Simulation summary

* gas-phase ion-pair dissociation e⁻ + CHFClBr → CHFCl⁺ + Br⁻ + e⁻: r2SCAN-D4//ωB97X-D3(BJ) (remark: not checked against measurements) thermochemical threshold E_th(0 K) 7.84 eV
* gas-phase dissociation SiH3(iPr)⁺ → SiH2(iPr)⁺ + H: ωB97M-V//ωB97X-D3(BJ) (remark: not checked against measurements) energy of dissociation at 0 K 1.50 eV
* O vacancy near the interface of orthorhombic Hf0.5Zr0.5O2(100) on amorphous SiO2, 2.1 Å into the amorphous SiO2 from interface 2, at a site bonded to 2 Si, Fermi level at the VBM of orthorhombic Hf0.5Zr0.5O2, against O2 molecules: HSE06 (remark: one site in one model; not converged with the cell's size; not checked against measurements) E^f (q = +2) 2.24 eV
* gas-phase reaction RhH(CO)4 + HI → RhI(CO)4 + H2: PBE0-D3(BJ)//ωB97X-D3(BJ) (remark: the same calculation in ωB97M-V missed its lab check on transition metals' reaction enthalpies) ΔH_rxn at 298 K -37.6 kJ/mol
* ion-pair process e⁻ + Mo(CO)2(PH3) → [Mo(CO)2]⁻ + [PH3]⁺ + e⁻ (gas phase): ωB97M-V//ωB97X-D3(BJ) (remark: not checked against measurements) thermochemical threshold E_th(0 K) 10.52 eV
* Mo2N (space group I41/amd), randomly placed Cl atoms on N sites, 12.0 per 100 lattice sites, or 36% of the N sites: r2SCAN on PBEsol geometries (remark: the perfect host distorts too; even the perfect host changes shape in PBEsol, so it may not keep this structure; the lattice partly rebuilt itself on relaxing; a cell changed shape, which a film might not allow; not fully relaxed) N(E_F) 0.56 states/(eV atom)
* hydroxylated β-Ga2O3(010) with 5.8 terminal and 5.8 bridging OH/nm², reaction O-GaMe2* + O → O-GaMe(CH2)* + OH (hydrogen abstraction by a radical; following O-H* + GaMe3 → O-GaMe2* + CH4; the grafted Ga is bonded to one O and one OH of the surface), 1.37 nm² surface cell: rev-vdW-DF2//r2SCAN+rVV10 (remark: not checked against measurements; a spin crossing wasn't calculated) transition-state energy relative to the adsorbed state 0.12 eV, TS energy vs. separated reactants -0.56 eV
* wurtzite Al0.83Sc0.17N with compensating vacancies on 4.17% of the cation sites and compensating vacancies on 4.17% of the N sites, stress-free, one quasi-random Al38Sc8N46 cell, uniform polarization reversal through the layered hexagonal structure: r2SCAN+rVV10 (remark: this method missed its lab check; real films switch at far lower fields) forward intrinsic coercive field (maximum-slope estimate from the switching path) 15.1 MV/cm, homogeneous-switching coercive field from the path's steepest slope, backward 16.2 MV/cm
* 5-atom tungsten cluster on the (110) surface of molybdenum, lowest-energy non-flat-lying structure: r2SCAN+rVV10 closest W···W contact within the cluster 2.41 Å, shortest distance to a surface Mo atom 2.51 Å, q_B(cluster) -0.21 e, Hirshfeld net spin population N↑ − N↓ of the cluster 0.3 Bohr magnetons, adhesion energy of the cluster to the support, without cluster relaxation energy (positive = attractive) 18.10 eV
* HBr(ads) on a-HfO2, OH site density 6.7 /nm², coverage 0.84 per nm², reacted: split into Br (unbound) and H (on O), 1 Br-H bond opened: RPBE-D3//r2SCAN+rVV10 (remark: not checked against measurements; one small patch, and a learned potential made the glass; other products may be lower) reactive adsorption energy from the gas (negative if exothermic) -1.27 eV
* amorphous SiO2 with 4.1 Si-CH3 per nm², F atom (in CHF2; bonded to C; one of 2 alike) of reacted CF2 (turned into CHF2 (with H from the slab, on C)), coverage 0.69 per nm²: r2SCAN ΔSCF on r2SCAN+rVV10 geometries (remark: its lab check passed, but had no case like this; one small patch, and a learned potential made the glass; other products may be lower) binding energy E_b of the fluorine 1s level with respect to the vacuum level of the surface without adsorbates (calibrated to one measured line) 691.88 eV
* the Σ57 (558)[1-10] symmetric tilt grain boundary in bcc Ta: r²SCAN (remark: may depend on the cell's size) site-to-nucleus distance of the largest interstitial site 2.07 Å